DFT results

amorphous indium zinc oxide with an atomic In:Zn ratio of 1:3, Zn atom (bonded to 4 O; 3.56 Å from the defect) at an O vacancy (charge +2; the missing O was bonded to 1 In and 3 Zn; nearest metals In at 2.1 Å, Zn at 2.3 Å, Zn at 2.7 Å, Zn at 3.1 Å and Zn at 3.2 Å) | LAK on r²SCAN geometries (remark: such values missed their lab check; a learned potential made the glass) | zinc-67 quadrupolar coupling C_Q 11.2 MHz
amorphous In-Ga oxide (In:Ga = 3:1), O atom (bonded to 2 In and 2 Ga; 3.83 Å from the defect) at an O vacancy (charge 0; the missing O was bonded to 1 In and 2 Ga; nearest metals Ga at 2.0 Å, In at 2.0 Å, Ga at 2.7 Å, Ga at 3.2 Å and In at 3.5 Å) | DFT-r2SCAN (remark: not checked against measurements; a learned potential made the glass; with the core hole its sign may differ) | initial-state chemical shift of the O 1s binding energy from its mean in the defect-free film 0.56 eV | ΔE_B(O 1s, initial state) with respect to the same site in the defect-free cell -0.10 eV